formula & symmetry & system & method & result \\
\hline
(11-20)-oriented trigonal BeCdHgSe3 surface & P3m1, #156 & film thickness 8.1 Å & PBEsol & ionization potential 5.69 eV \\
(11-20)-oriented rhombohedral Li2Si surface & R-3m, #166 & film thickness 8.6 Å & LDA & density of states within about 0.2 eV of the Fermi level 0.210 states/eV per atom \\